Simulation summary

RPA, on RPBE's structures predicts that the (001) surface of HfZr2Ge2 (space group P4/mbm) (sites: 1) has a RPA adsorption energy of OH of -2.65 eV.

RPA, on RPBE's structures gives the (011) surface of intermetallic Ag5TlIn7 (space group Imm2, orthorhombic) (remark: relaxed again to a volume 9% larger than its try's) a RPA adsorption energy of OH of -0.06 eV.

RPA, on RPBE's structures predicts that the (100) surface of titanium niobium molybdenum boride Ti3Nb2MoB4 (space group Amm2, orthorhombic) (sites: 1) has a RPA adsorption energy of OH of -2.56 eV.

RPA, on RPBE's structures gives the (110) surface of A15 Nb3Te (sites: 1) a RPA adsorption energy of OH of -1.73 eV.

RPA, on RPBE's structures predicts that the (100) surface of calcium copper arsenide CaCuAs2 (space group Pnma, orthorhombic) (sites: 1) has a RPA adsorption energy of OH of -0.94 eV, a RPA adsorption energy of OOH of 2.12 eV and a RPA adsorption energy difference (OH minus OOH) of -3.06 eV.